Computed values

formula  symmetry  method  result
Zr4MoN5  R-3m  PET-OMAD-S (machine-learned potential)  formation energy -1.6 eV/atom
MgCrSi4O10  P4/ncc  r2SCAN  volume 12 Å³/atom